First-principles data

| formula | symmetry | system | theory | mean outward displacement of first-shell atoms from the defect site [Å] | maximum change in position of a host atom [Å] |
|---|---|---|---|---|---|
| Sc4AsTe4 | C2/m | neutral Te-site vacancy (5-fold site), cell size N_atoms = 27 | r²SCAN | 0.052 | 0.092 |
| Ba5AuAg4 | P4/mmm | neutral Ba-site vacancy (site 1 of 3), cell size N_atoms = 40 | r²SCAN | 0.566 | 1.256 |